Computed values

compound	symmetry	system	theory	remark	result
ordered In₀.₅Al₀.₅Se	R3m	-	DFT-r2SCAN	-	elastic stiffness coefficient c44 23.64 GPa; Hill-averaged Poisson ratio 0.258; v_L (polycrystal) 4.048 km/s; transverse acoustic velocity v_T in polycrystalline form 2.311 km/s; Debye characteristic temperature from elastic data 267.6 K
half-Heusler TiPtGe	F-43m	-0.75% uniaxial strain along [110]	evGW@r2SCAN	-	calculated minimum direct band gap 2.353 eV
GaHf₂Ge₃	R-3m	-	DFT-PBEsol	-	atomic volume 18 Å3/atom
MgAgNaSiTe₄	I-4	-	TASK	-	hole effective mass m_h* harmonically averaged over directions 0.825 m0
SnCu₂Ag	Ama2	-	DFT-HSE06	-	mean density of states in a window of roughly ±0.2 eV centred on E_F 0.231 states/eV per atom
Zn₂Pd₃CdMg₂	Immm	-	rev-vdW-DF2	-	mean density of states in a window of roughly ±0.4 eV centred on E_F 0.260 states/eV per atom
In₃V₄	P6/mmm	constrained to the Ti₄In₃ lattice	DFT-r2SCAN	doubtful; without LO-TO splitting	maximum zone-center phonon frequency (no LO-TO splitting) 352 cm⁻¹
Zn₂CdS₂Se	Cmc2₁	-	Stillinger-Weber (force field)	-	atomic volume 22 Å3/atom